DFT results

underdense amorphous InGaZnO4 of density 5.53 g/cm³, O atom (bonded to 2 In and 2 Ga at 1.89 to 2.39 Å), quenched structure 5, no defects | HSE06 on r2SCAN geometries (remark: such values missed their lab check; a learned potential made the glass) | ¹⁷O quadrupolar coupling constant C_Q 3.34 MHz